First-principles data

Within PBEsol + Boltzmann transport with a constant relaxation time, LiRuIn₂ (space group Fm3̄m, cubic) (r2SCAN structure) (remark: the same calculation in r2SCAN missed its lab check on Hall coefficients for a constant mean free path; the mean Hall coefficient's sign depends on the scattering that is assumed) is found to have a weak-field ordinary Hall coefficient at 295 K of 0.726 ×10⁻¹⁰ m³/C.

B-substituted polar orthorhombic HfO₂ with B on 6.25% of cation sites and 1.56% of the O sites vacant to compensate it (stress-free, one quasi-random Hf30B2O63 cell) was studied in HSE06 (remark: not checked against measurements), where its bulk modulus (Voigt–Reuss–Hill average) equals 193 GPa and its shear modulus G (VRH) equals 98 GPa.

The reaction GaI* + 2 F* → Ga vacancy + GaF2I(g) at a top Ga atom (originally bonded to 3 F and 2 O) on fluorinated β-Ga₂O₃(010) with 11.6×10¹⁴ F/cm² (1.37 nm² cell) was studied in rev-vdW-DF2//r2SCAN+rVV10 (remark: not checked against measurements; the surface is metastable, as it has a lower form), where its energy cost of releasing the etch product from the surface into the gas phase equals 4.10 eV.

Pt in an interstitial position (Ptᵢ) in α-quartz SiO₂ (space group P3₂21, trigonal) (charge +1, spin 1/2, about C2 symmetry, nucleus: O with 2 Si at 1.61 to 1.62 Å, 3.28 Å from the atom with the most spin, mean of 2 alike) was studied in HSE06, where its isotropic hyperfine interaction with the oxygen-17 nucleus equals -0.89 MHz, its ¹⁷O dipolar hyperfine coupling T (A∥ = a_iso + 2T) equals -0.50 MHz, its nuclear quadrupole coupling constant of ¹⁷O equals -5.54 MHz, its asymmetry of the EFG tensor equals 0.14, its net spin within the atom's Voronoi cell equals 0.003 electrons and its integrated p spin density inside the atomic PAW sphere equals 0.001 electrons.

the gas-phase ion-pair formation e⁻ + CrO2Me2 → CrO2Me⁻ + CH3⁺ + e⁻ was studied in ωB97M-V//ωB97X-D3(BJ) (remark: not checked against measurements; unsure, as CCSD(T) disagrees), where its thermodynamic threshold (T = 0 K) equals 9.01 eV.

Within transition-state theory with Eckart tunneling on ωB97M-V//ωB97X-D3(BJ), the ligand-exchange pathway from SiH₂Cl₂ + BH₃ to SiH₃Cl + BH₂Cl in the gas phase (remark: not checked against measurements) is found to have a base-10 logarithm of the high-pressure-limit probability of reaction per collision at 100 °C of -10.8, a base-10 logarithm of the high-pressure-limit probability of reaction per collision at 200 °C of -9.5, a base-10 logarithm of the high-pressure-limit probability of reaction per collision at 300 °C of -8.6 and a base-10 logarithm of the high-pressure-limit probability of reaction per collision at 400 °C of -7.9.

Within binary-encounter-Bethe (BEB) theory on Hartree-Fock orbitals with an ωB97M-V threshold, gaseous SiH3(NHMe) (name: (methylamino)silane) (remark: not checked against measurements) is found to have a total ionization cross section at an incident electron energy of 10 eV of 0.126 Å², a total ionization cross section at an incident electron energy of 12 eV of 0.426 Å², a total ionization cross section at an incident electron energy of 15 eV of 1.28 Å², a total ionization cross section at an incident electron energy of 20 eV of 3.38 Å², a total ionization cross section at an incident electron energy of 30 eV of 6.54 Å² and a total ionization cross section at an incident electron energy of 50 eV of 8.97 Å².

the deprotonation of [CrCl(H₂O)₅]²⁺ in water to give [CrCl(OH)(H₂O)₄]⁺ and H⁺ was studied in ωB97M-V/SMD//B3LYP-D4 with 12 explicit outer waters (remark: this method missed its lab check; the method's mean absolute error on like measurements is 1.6 log units), where its acid ionization constant (pK_a) at 25 °C equals 4.2 and its standard free energy of reaction (ΔG°_r, 25 °C) equals 23.9 kJ mol⁻¹.

Within TASK on r2SCAN geometries, hexagonal SiC (4H, P6₃mc) containing 7.6×10²⁰ N atoms/cm³ in place of 1.56% of the Si atoms (periodic array of neutral dopants, site beside 4 C (quasi-cubic), at the undoped r2SCAN lattice, site symmetry m, no spin-orbit coupling) (remark: not checked against measurements; another form is close in energy, and other methods may prefer it) is found to have a calculated mean energy of the majority-spin N p level in the gap (above the valence band edge) of 0.94 eV, a calculated bottom of the majority-spin N p level in the gap (above the valence band edge) of 0.80 eV, a calculated top of the majority-spin N p level in the gap (above the valence band edge) of 1.00 eV, an occupation of the in-gap majority-spin N p state of 100 % and a share on N of the majority-spin N p level in the gap of 34 %.

the reaction Co(acac)2(g) + SiCl4(g) + 3 H2(g) → CoSi(s) + 2 CH2CCHCCH(g) + 4 HCl(g) + 4 H2O(g) (acac: acetylacetonate) was studied in rev-vdW-DF2 (remark: this method missed its lab check, putting depositions too far uphill), where its ΔE_elec of reaction equals 9.11 eV, its ΔrG at 200 °C, pi = 1 bar for every gas equals 4.57 eV, its ΔrG at 300 °C, pi = 1 bar for every gas equals 3.68 eV and its ΔrG at 400 °C, pi = 1 bar for every gas equals 2.79 eV.

substitutional Ta at a site 3.7 Å below the Cu(110) surface was studied in BEEF-vdW on rescaled rev-vdW-DF2 geometries (remark: the same calculation in rev-vdW-DF2 missed its lab check on pure metals), where its substitutional energy of Ta at the Cu site (μ_Ta and μ_Cu from the pure solids) equals 1.27 eV.

Within PBEsol on r2SCAN+rVV10 geometries, a free-standing (112) film of 6 cation layers cut from anatase (I41/amd) TiO2 (with 3 HF taken up on each face per 29 Å² cell) (remark: not checked against measurements; some molecules are loosely bound and turn easily; sensitive to the arrangement of H) is found to have an unsigned vacuum potential jump ΔV_vac between opposite faces of 0.01 eV.